Calculated properties

## amorphous Hf2Si2O5N2, reaction Hf-N + H2 → Hf-H + H-N of one molecule with one Hf-N bond, at one 2.41 Å bond picked as typical, with the attacked Hf bonded to 5 O and 3 N, and the leaving N to 2 Si and 2 Hf at angles of 90°, 97° and 129° to the bond
PBE0-D3(BJ) on r2SCAN+rVV10 geometries results
remark: a learned potential made the glass
calculated Eg (Γ point, unreacted cell without the molecule): 5.32 eV
calculated cell bandgap at the Γ point with the molecule adjacent, prior to reaction: 5.29 eV